Calculated properties

| Crystal | System | Functional | q_Bader(F, reacting atom) at the TS [e] | q_Bader(Al, reacting atom) at the TS [e] | q_Bader(Cl, reacting atom) at the TS [e] |
|---|---|---|---|---|---|
| LiF(100) | ligand transfer F* + AlCl2(CH3) → Cl* + AlFCl(CH3), which hands Cl to a top Li atom (originally bonded to 5 F), 1.18 nm² cell | r2SCAN+rVV10 | -0.93 | 2.49 | -0.87 |